At the r²SCAN+rVV10 level, the band of the rock of CH3 bonded to N (mixed with the antisymmetric deformation of CH3 bonded to N; the highest in wavenumber of 3 such; 3 modes per cell) at the reacting site after the step Ge-O-H* + Hf(NMe2)4 → Ge-O-Hf(NMe2)3* + HNMe2 (earlier: GeCl4 binds at O-H and loses Cl as HCl, then H2O replaces the grafted group's Cl with OH, releasing HCl (three times)) on α-cristobalite SiO₂(101) slab bearing 4.9 single silanols (≡Si-OH) per square nanometer of surface (cell area 1.6 nm²) (remark: such values missed their lab check in r2SCAN+rVV10; the product may have lower forms) shows an intensity-weighted mean harmonic frequency of 1274 cm⁻¹.
At the GGA-PBEsol level, the band of the Si-O stretch of O bonded to three Hf and Si (one mode per cell) at the reacting site after the step O-H* + SiCl4 → O-SiCl3* + HCl on hydroxylated m-HfO₂(1̄11) with 2.3 terminal and 2.3 bridging OH groups per nm² (cell area 1.3 nm²) (remark: such values missed their lab check in r2SCAN+rVV10; the product may have lower forms) shows a band position (harmonic approximation) of 576 cm⁻¹.
According to rev-vdW-DF2, the band of the O-H stretch of hydrogen-bonded OH bonded to Si (one mode per cell) at the reacting site after the step O-H* + HfCl4 → O-HfCl3* + HCl on fully OH-passivated Si(111) (one group on each first-layer atom) (cell area 1.2 nm²) (remark: an idealized termination; the product may have lower forms) has a band position (harmonic approximation) of 3401 cm⁻¹.
At the rev-vdW-DF2 level, the band of the Si-N stretch of NH2 bonded to Si (2 modes per cell) at the reacting site after the step N-H* + Hf(NMe2)4 → N-Hf(NMe2)3* + HNMe2 on β-Si₃N₄(101̄0) covered with NH₂ (4.5 nm⁻²) and NH (4.5 nm⁻²) (cell area 1.3 nm²) (remark: such values missed their lab check in r2SCAN+rVV10; the product may have lower forms) shows an intensity-weighted mean harmonic frequency of 789 cm⁻¹.